According to r2SCAN meta-GGA, TiVMoC$_2$ [R3m] has a basal-plane ρλ of 14.29 10⁻¹⁶ Ω m², a bulk resistivity × MFP, c direction of 13.28 10⁻¹⁶ Ω m², a VRH Poisson's ratio of 0.253, a polycrystalline longitudinal sound velocity of 8.174 km s⁻¹, a transverse acoustic velocity v$_T$ in polycrystalline form of 4.702 km s⁻¹ and a Debye temperature from elastic constants of 696.5 K.